DFT results

Calculations on a bilayer of GaSe-type Ga2SeTe (Se-Ga-Ga-Te from the bottom) on GaSe-type Ga2SeTe (Te-Ga-Ga-Se from the bottom) with its upper layer shifted 7/12 of the cell's long diagonal from AbbA AccA stacking (sites lettered from the bottom, anions in capitals, AbbA BaaB is at 1/3) with r2SCAN+rVV10 (remark: not checked against measurements) yield an E − E(AbbA BaaB) of 6.78 meV per unit cell and a vertical separation between the closest atomic planes of neighboring layers of 3.280 angstrom.
With r2SCAN+rVV10, we obtain for a bilayer of GaSe-type In2SSe (S-In-In-Se from the bottom) on InSe in AbbA CbbC stacking (site letters run upward, cations lowercase and anions uppercase, layers constrained to equal in-plane lattice constants) (remark: not checked against measurements) an E − E(AbbA BaaB) of 2.02 meV per unit cell, a vertical separation between the closest atomic planes of neighboring layers of 3.022 angstrom, an electrostatic potential difference (vacuum above minus vacuum below) of 137.8 mV, an in-plane rigid-layer mode frequency of 14.0 1/cm, a rigid-layer breathing mode frequency of 22.7 1/cm and a transferred electron density Δn (bottom layer → top layer) of 0.84 ×10¹² cm⁻².
Calculations on a bilayer of GaSe-type GaInSe2 (Se-In-Ga-Se from the bottom) on GaSe-type GaInSe2 (Se-Ga-In-Se from the bottom) with its upper layer shifted 7/12 of the cell's long diagonal from AbbA AccA stacking (sites lettered from the bottom, anions in capitals, AbbA BaaB is at 1/3) with r2SCAN+rVV10 (remark: not checked against measurements) yield an E − E(AbbA BaaB) of 11.69 meV per unit cell and a vertical separation between the closest atomic planes of neighboring layers of 3.260 angstrom.
Calculations on a bilayer of GaSe-type In2SSe (S-In-In-Se from the bottom) on GaSe-type In2SSe (Se-In-In-S from the bottom) in AbbA AccA stacking (sites labeled bottom to top, uppercase for anions and lowercase for cations) with HSE06-D3(BJ) on r2SCAN+rVV10 geometries (remark: not checked against measurements; sensitive to the layer spacing, which this method didn't relax) yield an E − E(AbbA BaaB) of 133.82 meV per unit cell.
Calculations on a bilayer of GaSe-type Ga2SSe (S-Ga-Ga-Se from the bottom) on GaSe-type Ga2SSe (Se-Ga-Ga-S from the bottom) with its upper layer shifted 7/12 of the cell's long diagonal from AbbA AccA stacking (sites lettered from the bottom, anions in capitals, AbbA BaaB is at 1/3) with r2SCAN+rVV10 (remark: not checked against measurements) yield an E − E(AbbA BaaB) of 10.06 meV per unit cell and a vertical separation between the closest atomic planes of neighboring layers of 3.212 angstrom.
With optB86b-vdW, we obtain for an antiparallel bilayer of GaSe-type InTe midway between AbbA BaaB and AbbA CbbC stacking (sites labeled bottom to top, uppercase for anions and lowercase for cations) (remark: not checked against measurements; sensitive to the choice of valence shells) an E − E(AbbA BaaB) of 20.69 meV per unit cell and a vertical separation between the closest atomic planes of neighboring layers of 3.399 angstrom.